Computed values

At the transition-state theory on r2SCAN+rVV10 level, the reaction Ru(tmm)(CO)3 → Ru(tmm)(CO)3* (between the inhibitors; Ru(tmm)(CO)3 = tricarbonyl(trimethylenemethane)ruthenium) at a full inhibitor layer of pivalic acid (bound by tBuCOOH → C5H9O2* + ½ H2; 3.8 per nm²), less one molecule per cell, on Ru (0001), bare (A = 1.57 nm², P = 10 Pa) (remark: not checked against measurements; from a constrained structure, not a true saddle; the inhibitors move aside, over an unknown barrier; the top may be a constrained point on the way into the layer; with estimated vibrations) shows a log10(ν / s⁻¹) of the reaction out of the adsorbed state at 250 °C of 12.1 and a log10[k(250 °C)/s⁻¹] for the adsorbed precursor state reacting of 6.3.